With r²SCAN, we obtain for an O atom (bonded to 2 In and 1 Ga; to 3 In and 1 Ga without the defect; 1.97 Å from the defect) at interstitial H (charge -1; as a hydroxyl; nearest metals Zn at 2.4 Å, In at 2.6 Å, In at 2.6 Å, Zn at 2.8 Å and In at 3.2 Å) in amorphous InGaZnO4 (remark: such values missed their lab check; a learned potential made the glass; it may ionize in a larger cell; metals trap two of the electrons, and in HSE06 such forms are almost never as stable as charge +1; includes a lasting rearrangement of the glass) an oxygen-17 quadrupolar coupling C_Q of 3.13 MHz and an EFG asymmetry parameter η of 0.33.

Calculations on the reaction Ni(cyclo[CCHCHCHCH])(NO)* → Ni(NO)* + cyclo[CCHCHCHCH]* on Si-terminated NiSi2(111) with rev-vdW-DF2 (remark: this method puts whole depositions too far uphill) yield a reaction energy relative to isolated adsorbed species, without coadsorbate interactions of 0.36 eV.

Calculations on isolated platinum adatom on an unsupported 2H-MoS₂ monolayer with rev-vdW-DF2 (remark: not checked against measurements) yield a formation energy for charge state q = 0, with μ_Pt from face-centered cubic Pt of 2.81 eV.

With PBE0-D3(BJ)/SMD//B3LYP-D4 with no outer waters, we obtain for the aqueous conversion of [Co(NO3)(OH)(H2O)4] (octahedral, quartet, ligand bound by 1 O) to [Co(NO3)(OH)(H2O)3] (octahedral, quartet, ligand bound by 2 O) (balanced by liquid water; ligand, in any protonation state: nitrate) (remark: not checked against measurements) a standard ΔG at 25 °C of -6.2 kJ mol⁻¹.

With r2SCAN molecular dynamics, we obtain for the recoil ejection of Ti from the surface of initially bare TiN(100), then modified (N replaced by O: 8.4 per nm²) (kick along the outward normal to the Ti atom, which has 2 Ti-N and 3 Ti-O bonds to the surface and lies 0.36 Å below the highest atom, 0.71 nm² cell at 0 K, one trajectory after a recoil of 6.922 eV) a ΔE_pot(t = 111.95 fs) of 5.73 eV and a ΔE_pot(t = 142.83 fs) of 5.90 eV.

Calculations on an additional Co atom in porous low-k organosilicate (SiCOH) containing two CH3 groups for every three Si (E_F at midgap) with HSE06 on r2SCAN geometries (remark: not checked against measurements; the glass is a bond-switching model; a higher charge may be more stable) yield a stable charge state q of 1 e.

Calculations on Cu at the (11-21)[1-100] symmetric tilt grain boundary in hcp Ru (substituting for Ru, 2.39 solute atoms per nm²) with PBEsol + Landauer transport (remark: the same calculation in r2SCAN missed its lab check on pure metals' clean boundaries; may not be converged) yield a RA_doped − RA_clean of 0.089 fΩ m², a specific resistance of 0.487 fΩ m², a R̄ of 43.1 % and a Landauer conductance per unit cross-sectional area of 0.8868 ×10¹⁵ S/m².

Calculations on Si_W in W₅Si₃ (tungsten silicide) (I4/mcm, no. 140) (4b sublattice of W) with RPBE + defect scattering theory (remark: not checked against measurements; spin-orbit coupling would change it) yield an orientationally averaged specific residual resistivity (dilute limit) of 31.7 μΩ cm per at.%.

Calculations on the reaction C2H2(g) → C2H2* (addition to dangling bonds; one C atom bonds to each site) at neighbouring atoms of two dimers in one row (bare Ge and bare Ge) on adsorbate-free Si(001)-(2×1) (2.36 nm² surface cell) with transition-state theory on HSE06-D3(BJ)//r2SCAN+rVV10 (remark: r2SCAN+rVV10 missed its lab check on barriers; a state with two lone dangling bonds may have a lower, spin-polarized form) yield a log10 of the rate coefficient in s⁻¹ for crossing the barrier out of the adsorbed state at 800 °C of 10.4 and a log10 of the rate coefficient in s⁻¹ for crossing the barrier out of the adsorbed state at 1000 °C of 10.6.

Calculations on tetragonal (P42/nmc) Hf0.5Zr0.5O2 with Y on 6.25% of the cation sites and compensating vacancies on 1.56% of the O sites (clamped to the polar phase's (111) plane at +1% biaxial strain, in its own lowest orientation, one quasi-random Hf15Zr15Y2O63 cell) with r2SCAN+rVV10 (remark: not checked against measurements; the tetragonal cell is distorted, and is tetragonal only on average) yield a tr(ε_∞)/3 of 4.83.

Calculations on one NH3 molecule in FSG dielectric (SiOF) with [F] = 7 at.% (Si₃₆F₈O₆₈) (TS geometry at one supercell's bottleneck, centred 2.26 Å from the nearest atom of the empty host, with a closest H–O contact of 2.19 Å) with r2SCAN+rVV10 (remark: the glass is a bond-switching model; a lower path may be missing) yield a Bader charge q_mol of the molecule of 0.04 e, a maximum bond length in the molecule of 1.019 Å, a greatest distance moved by any atom of the glass of 0.52 Å and an E_strain (glass) of 0.53 eV.

With r2SCAN+rVV10, we obtain for a single C adatom on bare MgO(100) (remark: not checked against measurements) an atomic adsorption energy with respect to the isolated atom (negative means binding) of -2.803 eV.